Simulation summary

S diffusion along the Σ7 (21-30)[0001] symmetric tilt grain boundary in hcp Ru
functional: DFT (PBEsol)
remark: the same calculation in r2SCAN missed its lab check
segregation energy relative to the most stable site in bulk Ru (negative = favourable): -2.49 eV

silver diffusion along the CSL heterointerface of Ru(0001) and Ti-terminated TiN(111), surface cell ratio 16:13, misorientation 13.9°, ε1 = 0.3% and ε2 = 0.3% in TiN
functional: RPBE
remark: the same calculation in r2SCAN missed its lab check; an idealized interface
segregation energy relative to the most stable site in bulk Ru (negative = favourable): -0.72 eV